First-principles data

1. Lu3ScH4O4Se4 [Cm]: r²SCAN V/N 15.5 A^3/atom
2. MgV2O2F8 [C2/m]: rVV10 V/N 14.3 A^3/atom
3. Ca3Mg4 [P6_3/m]: GGA-PBEsol V/N 29.6 A^3/atom
4. Cs2InCrI2Cl4 [I4/mmm]: r²SCAN V/N 35.1 A^3/atom